Calculated properties

gaseous SnBrI3 (name: bromotriiodotin) was studied in ωB97M-V without VV10//ωB97X-D3(BJ) (remark: not checked against measurements), where its static electronic polarizability (αxx + αyy + αzz)/3 equals 25.2 Å^3.
Within rev-vdW-DF2, adsorbed Mo(CH2CHCH2) on Mo(110) is found to have a Bader net charge Q_ads of -0.96 e, an adsorption-induced work function shift Δφ for a surface area of 1.12 nm² per adsorbate of -0.76 eV and a highest adsorbate normal-mode frequency (harmonic approximation) of 2949 cm-1.
Within PBEsol ΔSCF on r²SCAN+rVV10 geometries, a C atom (bonded to 2 H, O and C) of intact adsorbed BuOH on dried amorphous SiO2, with strained, exposed Si and 1.4 free OH per nm² (coverage 0.69 per nm²) (remark: not checked against measurements; one small patch, and a learned potential made the glass; the surface is metastable, as it has a lower form) is found to have a core-level C 1s binding-energy shift (relative to C bonded to 2 H, O and C in gaseous BuOH) of 1.03 eV.
the gas-phase dissociation TaCl5(py) → TaCl4(py) + Cl (py: pyridine) was studied in ωB97M-V//ωB97X-D3(BJ) (remark: not checked against measurements), where its 0 K bond dissociation energy equals 3.61 eV.
Within r²SCAN ΔSCF, a Ga atom (with a share of the trapped electrons; neighbours O at 1.90, 1.92 and 1.94 Å; nearest metal Zn at 2.59 Å; 3.98 Å from the defect) at an O vacancy holding one H (charge -1; as H on metal; the missing O was bonded to 1 In, 2 Ga and 1 Zn; nearest metals Ga at 1.8 Å, Ga at 2.1 Å, In at 2.3 Å, Zn at 2.4 Å and In at 3.7 Å) in amorphous InGaZnO4 (remark: not checked against measurements; a learned potential made the glass; metals trap two of the electrons, and in HSE06 such forms are almost never as stable as charge +1; without the cell's charged background, about 0.2 eV higher per unit of positive charge) is found to have a Ga 2p XPS binding energy shift vs. the mean over Ga atoms in the defect-free film of -0.47 eV.
Within rev-vdW-DF2, adsorbed cyclo-C(CH3)N(CH3)SiHN(CH3) on the (111) surface of iridium is found to have a shortest C–Ir bond length between adsorbate and surface of 2.15 Å, a shortest N–Ir bond length between adsorbate and surface of 2.12 Å, a shortest Si–Ir bond length between adsorbate and surface of 2.30 Å, a d(C–C) in the adsorbate of 1.51 Å, a longest C–N bond in the adsorbed species of 1.52 Å and an intra-adsorbate N–Si bond length of 1.85 Å.
a two-atom system of uncharged Ti and In in free space (lowest electronic state found, relative to the separate atoms) was studied in scalar-relativistic Hartree-Fock (remark: not checked against measurements), where its interaction energy at a separation of 0.25 Å equals 11036.5 eV, its interaction energy at a separation of 0.3 Å equals 7177.7 eV, its interaction energy at a separation of 0.35 Å equals 4833.8 eV, its interaction energy at a separation of 0.4 Å equals 3387.3 eV, its interaction energy at a separation of 0.45 Å equals 2450.9 eV and its interaction energy at a separation of 0.5 Å equals 1825.4 eV.
a perovskite (BaTiO3)_8 cell with N occupying 1 and F occupying 1 of the O positions (lowest arrangement found, stress-free, space group Cm, pseudocubic axes a ≤ b ≤ c) was studied in LDA (remark: not checked against measurements), where its cell parameter a equals 3.926 Å, its cell length b equals 3.926 Å, its c equals 4.018 Å, its V/Z equals 61.92 Å^3 and its mean octahedron–anion–octahedron bond angle equals 175.0 degrees.